Compound; Functional; Remark; Formation energy referenced to solid Ti and gas-phase HBr, NH3 and H2 [eV]
Ti(HBr)(NH2)Br(ads) on TiN(100) with N/Ti termination; RPBE//rev-vdW-DF2; "the same calculation in rev-vdW-DF2 missed its lab check; some starts fell apart, so it may be short-lived"; -1.92